First-principles data

Crystal & Symmetry & Theory & Result \\
\hline
CsTlGa$_{2}$Cl$_{8}$ & R-3 & r2SCAN+rVV10 & mean Bader charge on cesium atoms 0.89 e; mean Bader charge on thallium atoms 0.80 e; mean Bader charge on gallium atoms 1.65 e; mean Bader charge on chlorine atoms -0.62 e \\
CaCm2H8 & Immm & r2SCAN & mean Bader charge on calcium atoms 1.49 e; Bader partial charge averaged over Cm sites 1.75 e; mean Bader charge on hydrogen atoms -0.62 e \\
FeScF5 & P21/c & r2SCAN+U & mean Bader charge on iron atoms 1.62 e; mean Bader charge on scandium atoms 2.27 e; mean Bader charge on fluorine atoms -0.78 e \\
HfTiRuRh & F-43m & r2SCAN & mean Bader charge on hafnium atoms 1.58 e; mean Bader charge on titanium atoms 1.44 e; mean Bader charge on ruthenium atoms -1.51 e; mean Bader charge on rhodium atoms -1.51 e \\